[RPBE on r2SCAN geometries] RuSi (No. 221), slip along [001] on the (100) plane (remark: not checked against measurements): unstable stacking fault energy γ_usf with relaxation only normal to the slip plane = 1155 mJ/m²
[PBE0-D3(BJ)/SMD//B3LYP-D4 with no outer waters] N2H4 binding to [Ru(H2O)6]³⁺ in water (giving [Ru(N2H4)(H2O)5]³⁺ + H2O), ligand, in any protonation state: hydrazine (remark: the same calculation in ωB97M-V/SMD missed its lab check; the method's mean absolute error on like measurements is 8.8 log units): log₁₀ K_bind (25 °C) = 15.2
[HSE06 (partly with r2SCAN force constants) + T-matrix and Boltzmann transport] MgO (Fm-3m), Y on Mg's site, charge +1, no free-carrier scattering (remark: the same calculation in r2SCAN missed its lab check on dopants that give free carriers; the defect's scattering is probably a little low): lattice thermal conductivity κL (300 K, 1e17 defects/cm³) = 54.8 W/m-K, lattice component of the thermal conductivity at room temperature with 1 × 10¹⁸ defects per cm³ = 54.6 W/m-K, κ_lat(300 K) at a defect concentration of 1×10¹⁹ cm⁻³ = 52.2 W/m-K, κph (T = 300 K, N_def = 1 × 10²⁰ cm⁻³) = 40.3 W/m-K, κph (T = 300 K, n_def = 1 × 10²¹ cm⁻³) = 19.9 W/m-K
[r2SCAN-D4//ωB97X-D3(BJ)] non-resonant production of the fragment ion pair Sn⁺ + SiH3⁻ by electron impact on gaseous Sn(SiH3) (remark: not checked against measurements): 0 K thermochemical limit for the reaction = 8.07 eV
[LAK on r2SCAN geometries] am-InGaZnO4, O atom (bonded to 1 In, 1 Ga and 2 Zn; 3.28 Å from the defect) at interstitial H (charge +1; as a hydroxyl; nearest metals Zn at 2.5 Å, Ga at 2.5 Å, In at 2.6 Å, In at 3.4 Å and In at 3.4 Å) (remark: such values missed their lab check; a learned potential made the glass): ¹⁷O C_Q = 3.39 MHz
[ωB97M-V/SMD//B3LYP-D4] second transition state in the aqueous oxidation of the Si-Ge bond of SiH2(OH)-Ge(SiH3)3 (a cluster model of SiGe) by peracetic acid, 3 further explicit waters, etchant at 1 mol/L, multistep oxidation; at this point: Ge-O forms, Si-Ge breaks and O-O breaks: WBI of the Si–Ge bond to the leaving group = 0.73, net atomic charge of the silicon centre from intrinsic atomic orbitals = 1.05 e, partial charge on the leaving germanium from intrinsic atomic orbital analysis = -0.34 e
[HSE] interstitial H near the a-Al2O3/a-SiO2 interface, on the a-SiO2 side, 0.3 Å from interface 2, bonds: 1 O at charge +1, 1 Al at charge -1 (remark: one site in one model; this method missed its lab check): +1/-1 trap level above the valence band edge of amorphous Al2O3 = 3.92 eV, conduction band minimum of amorphous Al2O3 minus the (+1/-1) charge transition level = 1.52 eV, +1/-1 trap level above the valence band edge of amorphous SiO2 = 4.40 eV, conduction band minimum of amorphous SiO2 minus the (+1/-1) charge transition level = 3.07 eV
[GGA-PBEsol] Cu (No. 225), tensile loading in the [111] direction, uniaxial stress state (remark: past the first instability in r2SCAN): tensile stress (true) at 27.5% extension = 25.2 GPa, tensile stress (true) at 30% extension = 24.3 GPa